Computed values

V3PO7, slab model of the (11-20) surface, about 8 Å thick (on the ordered crystal's own axes), with Ti for the outermost V by r²SCAN -> ionization potential 6.0 eV
SrMg2AuGa (I4mm), (100) surface, 6.6 Å film by HSEsol (remark: doubtful: it includes the strain energy of another functional's geometry) -> surface energy σ 0.9 J m⁻²
V5Mo (C2/m, #12) by optB86b-vdW -> average DOS within approximately ±0.2 eV of the Fermi level 1.462 states/eV per atom
Ru4Rh3Ni (P-6m2, #187), (11-20) slab, 4.0 Å film by HSE06 -> average DOS within approximately ±0.2 eV of the Fermi level 0.464 states/eV per atom, spin polarization ratio near the Fermi energy 16.61 %, highest spin magnetic moment among all atomic sites 1.262 Bohr magnetons
TaNb2Si2 (P4/mbm), (100) surface, 13.4 Å film by SOGGA -> workfunction 4.3 eV
CaPtPdGa2 (I-4m2, #119), neutral Ca vacancy (V_Ca), 25-atom cell by LDA -> average DOS within approximately ±0.4 eV of the Fermi level 0.473 states/eV per atom
KCuTe (P63/mmc), (11-20) surface, 6.6 Å film by HSE12s -> theoretical direct band gap 2.617 eV
TaW2Mo (P4/mmm), Hf substituting for Ta, 1 in 8 by optB88-vdW -> average DOS within approximately ±0.4 eV of the Fermi level 0.462 states/eV per atom
CsCl-type LaAg (Pm-3m, #221), (110) slab, 10.6 Å film by HSE06 -> workfunction 2.9 eV
BaScSn (P4/nmm, #129) by HSE06 -> theoretical band gap 0.0 eV
ZrTi5 (P-62m, #189) by EAM (force field) -> volume per atom 19 Å3/atom
YRhZn (P31m), neutral Rh-on-Y antisite, 27-atom cell by r²SCAN -> average outward movement of the atoms coordinating the defect site -0.079 Å, max. displacement of host atoms 0.287 Å
KGaPo2 (I4/mcm), Ge substituting for Ga, 1 in 8 by BEEF-vdW (remark: doubtful) -> net magnetic moment of the simulation cell (spin only) 0.489 Bohr magnetons, highest spin magnetic moment among all atomic sites 0.040 Bohr magnetons
chalcopyrite CuInTe2, Li substituting for Cu (Li_Cu), 1 in 8 by PBEsol+D3(BJ) -> theoretical energy of the lowest unoccupied state relative to the highest occupied state 0.199 eV
MgYTl, (10-10) film, about 13 Å thick, with Al for the outermost Tl by PBEsol -> mean NN distance 2.940 Å, thickness between the outermost atoms 11.50 Å, separation between a replacement atom and the closest atom in the rest of the thin film 2.792 Å
InAl3B2P6 (P1, #1), neutral B antisite on the P site (B_P) (site 6 of 6), 24-atom cell, from the pure elements by LDA (remark: doubtful: it includes the strain energy of another functional's geometry) -> formation enthalpy 2.3 eV